Calculated properties

Formula; Symmetry; System; Method; Result
PbNaP; P6₃mc, no. 186; -; rev-vdW-DF2; average volume per atom 27 Å3/atom
CuTi₃Zr₂ScTe₂; Amm2, no. 38; -; r²SCAN+rVV10; average volume per atom 19 Å3/atom
TiMg₃O₄; Pm3̄m, no. 221; -; r²SCAN, from the optical spectrum; plasma frequency of the conduction electrons 2.24 eV
Zn₂GeSe₄; I4̄2m, no. 121; temperature: 900, bands: hse06, carriers: electrons, doping: 19; r²SCAN's bands fitted to HSE06's (with spin-orbit coupling); input bandgap (HSE06+SOC) 2.41 eV
Al₂GaSi₂C₂N₃; Imm2, no. 44; -; r²SCAN; enthalpy of formation -0.9 eV per atom
BaPb2; P63/mmc; -; r²SCAN; "crystal density 7.85 g/cc; ΔE vs. competing phases 38 meV atom⁻¹; crystal binding energy relative to isolated atoms 3.17 eV per atom; density of states at the Fermi level 0.15 per eV per atom"
InN; R3m, no. 160; -; r²SCAN, with independent particles; "Im(ñ) of the film at 193 nm 1.17; film refractive index at 193 nm 2.11"
Mg₆GeSb; P4/nmm, no. 129; spin-orbit: if heavy; the Boltzmann equation for a metal (on r²SCAN's electron-phonon coupling, with PBEsol's spin-orbit correction); "phonon contribution to the electrical resistivity at 300 K at the r2SCAN level, with any spin-orbit coupling (SOC) correction included 16.38 μΩ-cm; phonon-limited resistivity along the most conductive direction at 300 K 11.03 μΩ-cm; electrical resistivity anisotropy ratio (max/min) 51.55; r2SCAN electron mean free path at 300 K, including any spin-orbit correction 19.6 nm; electron transport relaxation time τ_tr at 300 K (Drude model, r2SCAN, incl. any SOC correction) 21.9 fs; line resistivity at 8 nm linewidth and 300 K (square cross-section, r2SCAN with any spin-orbit coupling correction) 28.6 μΩ-cm"
Hf₇CeO₁₆; C2, no. 5; temperature: 300; r²SCAN; κ_L along c at 300 K (r2SCAN-BTE) 7.00 W m⁻¹ K⁻¹
AlCuSi₂P₄; I4̄, no. 82; -; r²SCAN; bulk modulus B_0 103 GPa
Cu₂Ca; P6₃/mmc, no. 194; -; r²SCAN; enthalpy of formation -0.1 eV per atom
HgCl₂(011) surface; Pnnm, no. 58; -; r²SCAN; valence band maximum below the vacuum level 8.0 eV
ZnKAs(112̄4) surface; P6₃/mmc, no. 194; -; r²SCAN; surface energy per unit area 0.5 J/m^2
zinc blende GaP; -; -; MPB, on r²SCAN with the gap of HSE06; minimum pitch between two waveguides at 1550 nm 1233 nm
V₆Ti₄TlCsO₂₄; P2₁, no. 4; -; r²SCAN+U; "shear elastic modulus 41 GPa; Young's modulus of elasticity 104 GPa"
defect-spinel Al₂S₃; -; temperature: 300; HSE06; "lattice thermal conductivity along the most conductive direction at 300 K from the Boltzmann transport equation with HSE06 6.23 W m⁻¹ K⁻¹; isotropic average of κ_l at 300 K in the absence of isotopic disorder (HSE06 Boltzmann transport calculation) 6.20 W m⁻¹ K⁻¹; fraction of the scattering of heat-carrying phonons arising from four-phonon (4ph) processes in an HSE06 Boltzmann transport calculation at 300 K 3.7 %; mean free path above which phonons carry half of the heat at 300 K (Boltzmann transport, HSE06) 70.6 nm; a-axis lattice thermal conductivity at 300 K (BTE, HSE06) 6.23 W m⁻¹ K⁻¹; lattice thermal conductivity κ_b at 300 K from HSE06 BTE calculations 6.23 W m⁻¹ K⁻¹"
K4ZnO3; Cc; -; r²SCAN; total magnetic moment per atom 0.0 Bohr magnetons per atom
Mn₅CoZnN₇; Cm, no. 8; -; r²SCAN; "crystal density 6.56 g/cc; ΔE vs. competing phases 71 meV atom⁻¹; crystal binding energy relative to isolated atoms 4.35 eV per atom; density of states at the Fermi level 0.23 per eV per atom"
LuPr₂CsI₂O₁₂; P3̄, no. 147; -; r²SCAN0; "clamped-ion dielectric permittivity ε(∞) 3.02; lowest optical phonon frequency at Γ 42 1/cm; ω_max(Γ) with LO–TO splitting 829 1/cm"
LiCaN4; P4/mmm; -; r²SCAN, from the Fermi surface; average plasma frequency ω_p 3.88 eV
Li₁₂B₄O₃N; R3m, no. 160; NSP calculation; r²SCAN; "crystal density 1.65 g/cc; crystal binding energy relative to isolated atoms 3.77 eV per atom; density of states at the Fermi level 0.167 per eV per atom"
NbNa₂Se₃; C2/m, no. 12; -; r²SCAN+rVV10; enthalpy of formation -1.1 eV per atom
Zn₂Ni₄CoSi₈; I4/m, no. 87; spin-orbit: if heavy; linear response in r²SCAN; dimensionless e-ph coupling constant 0.48
InThBaP₃; Cmcm, no. 63; -; r²SCAN; calculated E_P at the smallest direct gap 0.09 eV